{"compound": "CaMgO2", "space_group": "Pmmn", "method": "HSE06", "calculated band gap [eV]": 6.0}
{"compound": "Sc2HfCu", "space_group": "P4/mmm", "method": "r2SCAN", "bandwidth of hyperbolic dispersion [eV]": 0.00, "average interband contribution to Im(ε) in the 800–2500 nm range": 36}